r²SCAN+rVV10 gives Al-Ti-Te-O glass (cation ratio Al:Ti:Te = 35:7:58) (remark: a learned potential made the glass) a Cahill-Watson-Pohl minimum thermal conductivity at T = 300 K of 0.73 W/(m·K), a high-T Cahill-Watson-Pohl minimum thermal conductivity of 0.78 W/(m·K), a longitudinal sound velocity vl of 3.92 km s⁻¹ and a shear-wave velocity VS of 2.21 km s⁻¹.
r²SCAN+rVV10 gives amorphous Zr73Hf27 oxynitride with 49% N (remark: a learned potential made the glass) a Cahill-Watson-Pohl minimum thermal conductivity at T = 300 K of 0.99 W/(m·K), a high-T Cahill-Watson-Pohl minimum thermal conductivity of 1.1 W/(m·K), a longitudinal sound velocity vl of 5.62 km s⁻¹ and a shear-wave velocity VS of 2.85 km s⁻¹.
r²SCAN+rVV10 gives La23.4Hf10.4Al9.5O29.5N27.2 glass (remark: a learned potential made the glass) a Cahill-Watson-Pohl minimum thermal conductivity at T = 300 K of 0.75 W/(m·K), a high-T Cahill-Watson-Pohl minimum thermal conductivity of 0.82 W/(m·K), a longitudinal sound velocity vl of 4.52 km s⁻¹ and a shear-wave velocity VS of 2.32 km s⁻¹.
r²SCAN+rVV10 predicts that an amorphous solid of 65.0% TeO2, 15.0% Li2O, 20.0% ZnO by moles (remark: a learned potential made the glass) has a Cahill-Watson-Pohl minimum thermal conductivity at T = 300 K of 0.60 W/(m·K), a high-T Cahill-Watson-Pohl minimum thermal conductivity of 0.63 W/(m·K), a longitudinal sound velocity vl of 3.23 km s⁻¹ and a shear-wave velocity VS of 1.78 km s⁻¹.
r²SCAN+rVV10 predicts that Ti-Bi-O glass (cation ratio Ti:Bi = 51:49) (remark: a learned potential made the glass) has a Cahill-Watson-Pohl minimum thermal conductivity at T = 300 K of 0.72 W/(m·K), a high-T Cahill-Watson-Pohl minimum thermal conductivity of 0.77 W/(m·K), a longitudinal sound velocity vl of 3.90 km s⁻¹ and a shear-wave velocity VS of 2.05 km s⁻¹.
r²SCAN+rVV10 gives Te-Ge-Se glass (34 at.% Ge and 13 at.% Se, balance Te) (remark: a learned potential made the glass; its conductivities tend to be high) a Cahill-Watson-Pohl minimum thermal conductivity at T = 300 K of 0.27 W/(m·K), a high-T Cahill-Watson-Pohl minimum thermal conductivity of 0.27 W/(m·K), a longitudinal sound velocity vl of 2.39 km s⁻¹ and a shear-wave velocity VS of 1.32 km s⁻¹.
r²SCAN+rVV10 predicts that Se-Ge-Ga glass (28 at.% Ge and 17 at.% Ga, balance Se) (remark: a learned potential made the glass; its conductivities tend to be high) has a Cahill-Watson-Pohl minimum thermal conductivity at T = 300 K of 0.38 W/(m·K), a high-T Cahill-Watson-Pohl minimum thermal conductivity of 0.39 W/(m·K), a longitudinal sound velocity vl of 2.92 km s⁻¹ and a shear-wave velocity VS of 1.62 km s⁻¹.
r²SCAN+rVV10 gives Si-Li-Sr-O glass (cation ratio Si:Li:Sr = 50:25:25) (remark: a learned potential made the glass) a Cahill-Watson-Pohl minimum thermal conductivity at T = 300 K of 0.97 W/(m·K), a high-T Cahill-Watson-Pohl minimum thermal conductivity of 1.1 W/(m·K), a longitudinal sound velocity vl of 5.33 km s⁻¹ and a shear-wave velocity VS of 2.91 km s⁻¹.
r²SCAN+rVV10 gives amorphous Hf80Ti20 oxide (remark: a learned potential made the glass) a Cahill-Watson-Pohl minimum thermal conductivity at T = 300 K of 0.93 W/(m·K), a high-T Cahill-Watson-Pohl minimum thermal conductivity of 1.0 W/(m·K), a longitudinal sound velocity vl of 4.86 km s⁻¹ and a shear-wave velocity VS of 2.49 km s⁻¹.
r²SCAN+rVV10 predicts that amorphous Mg50Al40Si10 oxide (remark: a learned potential made the glass) has a Cahill-Watson-Pohl minimum thermal conductivity at T = 300 K of 1.3 W/(m·K), a high-T Cahill-Watson-Pohl minimum thermal conductivity of 1.7 W/(m·K), a longitudinal sound velocity vl of 7.26 km s⁻¹ and a shear-wave velocity VS of 3.97 km s⁻¹.
r²SCAN+rVV10 predicts that La23.6Hf16.4O43.1N16.8 glass (remark: a learned potential made the glass) has a Cahill-Watson-Pohl minimum thermal conductivity at T = 300 K of 0.74 W/(m·K), a high-T Cahill-Watson-Pohl minimum thermal conductivity of 0.79 W/(m·K), a longitudinal sound velocity vl of 4.42 km s⁻¹ and a shear-wave velocity VS of 2.27 km s⁻¹.
r²SCAN+rVV10 gives ZTO glass (Zn:Sn = 58:42) (remark: a learned potential made the glass) a Cahill-Watson-Pohl minimum thermal conductivity at T = 300 K of 0.99 W/(m·K), a high-T Cahill-Watson-Pohl minimum thermal conductivity of 1.1 W/(m·K), a longitudinal sound velocity vl of 5.34 km s⁻¹ and a shear-wave velocity VS of 2.68 km s⁻¹.